At the PBEsol on HSE06 geometries level, the O_i–O_i center in beta-gallium oxide (charge +1, spin 1/2, about C1 symmetry, nucleus: Ga with 6 O at 1.91 to 2.04 Å, 2.02 Å from the atom with the most spin) (remark: this charge is never the stable one) shows an e²qQ/h for ⁶⁹Ga of 11.0 MHz and a Voronoi spin population of the atom of 0.001 electrons.

According to r²SCAN on HSE06 geometries, the point defect As_N in alpha-gallium nitride (charge +1, spin 1/2, about C1 symmetry, nucleus: Ga with 3 N at 1.91 to 1.93 Å and 1 As at 2.31 Å, 2.31 Å from the atom with the most spin) has an e²qQ/h for ⁶⁹Ga of 24.1 MHz and a Voronoi spin population of the atom of 0.023 electrons.

At the PBEsol on HSE06 geometries level, the point defect Mn_Ga in IGZO (InGaZnO4) (P2/m, monoclinic) (Ga and Zn ordered in rows, charge 0, spin 2, about Cs symmetry, nucleus: Ga with 5 O at 1.90 to 2.08 Å, 3.03 Å from the atom with the most spin) shows an e²qQ/h for ⁶⁹Ga of 9.95 MHz and a Voronoi spin population of the atom of 0.007 electrons.

According to HSE06, the B_Si–Ga_Si center in α-quartz silica (P3_221, trigonal) (charge -1, spin 1/2, about C1 symmetry, nucleus: Ga with 4 O at 1.78 to 1.91 Å, part of the defect, 1.91 Å from the atom with the most spin) has an e²qQ/h for ⁶⁹Ga of 29.9 MHz, a η_EFG of 0.31, a Voronoi spin population of the atom of -0.004 electrons, a s-orbital spin population in the atom's PAW sphere of -0.005 electrons, a local p-channel spin population (PAW-sphere projection) of -0.010 electrons and a d-projected spin magnetization within the atom's PAW sphere of 0.005 electrons.